{"compound": "C18H46Cl2N2O2Si2", "space_group": "P-1, no. 2", "method": "r²SCAN+rVV10", "E_f [eV/atom]": -0.31}
{"compound": "CaCuSb2", "space_group": "P4/nmm, no. 129", "method": "r²SCAN", "Ca 3d contribution to N(EF) in states per eV per Ca atom": 0.26, "Cu 3d contribution to N(EF) in states per eV per Cu atom": 0.16, "Sb 5s contribution to N(EF) in states per eV per Sb atom": 0.022, "Sb 5p contribution to N(EF) in states per eV per Sb atom": 0.52}
{"compound": "BaGa2UI8", "space_group": "P2/m, no. 10", "method": "r²SCAN+U", "calculated band gap [eV]": 0.78}
{"compound": "Fr2KH3", "space_group": "Immm", "method": "r²SCAN+rVV10", "me* (DOS) [m0]": 0.75, "electron effective density of states (Nc) at room temperature [per cm³]": 1.6e+19, "energy separation between the two lowest conduction bands [eV]": 0.69, "effective hole mass [m0]": 0.86, "valence band DOS mass [m0]": 1.4, "effective density of states in the valence band at room temperature [per cm³]": 4.3e+19}
{"compound": "Li2TlPuCl8", "space_group": "Cmmm", "method": "r²SCAN+rVV10", "magnitude of the Pu spin magnetic moment with spin-orbit coupling [μ_B]": 4.46, "total spin magnetization with SOC [μB per formula unit]": 4.84}
{"compound": "EuHgSn", "space_group": "P6_3mc, no. 186", "method": "r²SCAN", "Drude plasma frequency [eV]": 1.55, "RMS Fermi velocity [×10⁵ m/s]": 4.36, "ρ·λ [×10⁻¹⁶ Ω m²]": 96.3, "min. plasma freq. [eV]": 1.12, "ωp,max [eV]": 1.72, "resistivity × MFP along the best axis [×10⁻¹⁶ Ω m²]": 79.7}
{"compound": "Sc4CoNi3", "space_group": "P4/mmm, no. 123", "method": "r²SCAN", "Sc 3d contribution to N(EF) in states per eV per Sc atom": 0.41, "Co 3d contribution to N(EF) in states per eV per Co atom": 0.21, "Ni 3d contribution to N(EF) in states per eV per Ni atom": 0.36}
{"compound": "LaY2Rh", "space_group": "Pnma, no. 62", "method": "r²SCAN", "remark": "metallic, and in good metals electrons carry most of the heat", "bulk/shear modulus ratio": 2.53, "longitudinal wave velocity [km/s]": 3.60, "vt [km/s]": 1.83, "mean acoustic wave velocity [km/s]": 2.05, "TD [K]": 199, "minimum lattice thermal conductivity κ_min [W m-1 K-1]": 0.43}
{"compound": "MgHg4S5", "space_group": "P3m1", "method": "r²SCAN+rVV10 shifted to the HSE06 gap", "calculated energy difference ΔE (absorption onset minus band gap) [eV]": 0.01, "photon energy hν at the 10 per micron onset of direct absorption [eV]": 2.34, "direct contribution to the absorption coefficient at 589 nm [per μm]": 8.5, "theoretical maximum power conversion efficiency of a 0.5 μm thick solar cell from direct absorption [%]": 24.1}
{"compound": "Ba3AgSbO6", "space_group": "R-3c, no. 167", "method": "r²SCAN + spin-orbit coupling", "VB spin splitting [meV]": 0.00, "valence-band spin-splitting coefficient α [eV Å]": 0.00, "spin splitting ΔCB [meV]": 0.00, "conduction-band spin-splitting coefficient α [eV Å]": 0.00}
{"compound": "Hf6NiGe2", "space_group": "P-62m, no. 189", "method": "r²SCAN", "Fermi-level DOS including spin-orbit effects [per eV per atom]": 0.77}
{"compound": "Ba4Bi3F17", "space_group": "P1, no. 1", "method": "r²SCAN", "5p-projected electron count per Ba site in the occupied bands": 5.9, "barycentre of the filled part of the Ba 5p band referenced to the valence band edge Ev [eV]": -9.41, "6s-projected electron count per Bi site in the occupied bands": 1.9, "barycentre of the filled part of the Bi 6s band referenced to the valence band edge Ev [eV]": -6.99, "6p-projected electron count per Bi site in the occupied bands": 1.0, "barycentre of the filled part of the Bi 6p band referenced to the valence band edge Ev [eV]": -3.88}
{"compound": "In5Ga2Sn4", "space_group": "C2/m, no. 12", "method": "r²SCAN", "average Bader charge of In [e]": 0.07, "average Bader charge of Ga [e]": -0.09, "average Bader charge of Sn [e]": -0.05}
{"compound": "LiReO3", "space_group": "R3c", "method": "r²SCAN", "Fermi-level density of states [per eV per atom]": 0.42}
{"compound": "Rb2KMg2Cl7", "space_group": "I4/mmm, no. 139", "method": "r²SCAN+rVV10", "E_f [eV/atom]": -2.29}
{"compound": "RhAsO4", "space_group": "Cmmm", "method": "r²SCAN", "Fermi-level density of states [per eV per atom]": 0.077}
{"compound": "CaAg4Zn", "space_group": "Pmma, no. 51", "method": "r²SCAN", "average Bader charge of Ca [e]": 1.42, "average Bader charge of Ag [e]": -0.38, "average Bader charge of Zn [e]": 0.12}
{"compound": "CsYPuI6", "space_group": "P312, no. 149", "method": "r²SCAN+rVV10 shifted to the HSE06 gap", "refractive index in the long-wavelength limit": 2.01, "electronic part of the relative permittivity (εel)": 4.06, "refractive index at 589 nm": 2.33, "birefringence Δn at long wavelengths": 0.196, "birefringence at 589 nm": 0.540, "photon energy hν at the 1 per micron onset of direct absorption [eV]": 1.50}
{"compound": "CaAu2Zn9", "space_group": "I4_1/amd, no. 141", "method": "r²SCAN", "absorptive part of the interband relative permittivity at 0.5 eV": 102, "absorptive part of the interband relative permittivity at 0.75 eV": 69, "absorptive part of the interband relative permittivity at 1 eV": 43, "absorptive part of the interband relative permittivity at 1.25 eV": 40, "absorptive part of the interband relative permittivity at 1.5 eV": 42, "absorptive part of the interband relative permittivity at 2 eV": 25}
{"compound": "RbNdS2", "space_group": "R-3m, no. 166", "method": "r²SCAN+rVV10", "hole effective mass in the ab plane [m0]": 0.68, "hole effective mass along [001] [m0]": 3.8}
{"compound": "Ga6(BO3)5F3", "space_group": "P63/m", "method": "r²SCAN", "E_f [eV/atom]": -2.44}
{"compound": "CsZn2(BO3)F2", "space_group": "R32, no. 155", "method": "HSE06", "calculated band gap [eV]": 5.48}
{"compound": "Li4Ag3SrF12", "space_group": "Im-3", "method": "HSE06", "calculated min. direct gap [eV]": 3.67}
{"compound": "ScHfB4", "space_group": "P6/mmm, no. 191", "method": "r²SCAN", "real part ε1 of the complex permittivity for 633 nm light": 9.9, "imaginary part of the relative permittivity at 633 nm": 9.3}